Calculated properties

TASK run on Au on Si's site near the interface of SiO2 on Si0.75Ge0.25(001) strained to Si, depth in Si0.75Ge0.25 = 3.6 Å, relative to interface 1 (remark: one site in one model; shallow levels aren't counted) finished: stable defect charge at E_F − E_V = 0, with E_V that of Si0.75Ge0.25 = 0.00 e, equilibrium charge state with E_F at the conduction band edge of Si0.75Ge0.25 = -1 e
HSE06 run on Fe on Si's site near the interface of pseudomorphic Si0.75Ge0.25 on Si(001), depth 2.1 Å in Si0.75Ge0.25 from interface 1, 4 Si nearest neighbours (remark: one site in one model; shallow levels aren't counted) finished: stable defect charge at E_F − E_V = 0, with E_V that of Si0.75Ge0.25 = 0.00 e, equilibrium charge state with E_F at the conduction band edge of Si0.75Ge0.25 = -2 e